1. Rb2NaYF6 (space group Fm-3m), on the lattice of Cs2NaYF6: revPBE computed smallest direct gap 6.224 eV
2. ScIn2YN4 (space group P3m1): HSE06 computed smallest direct gap 1.837 eV
3. Al$_3$Ga$_4$ScN$_8$ (space group Pm), -3% uniaxial strain along [100], other dimensions held: mBJ computed smallest direct gap 3.810 eV
4. AlGa$_2$InO$_6$ (space group Cm), -0.75% biaxial strain in the (010) plane: PBEsol computed smallest direct gap 2.001 eV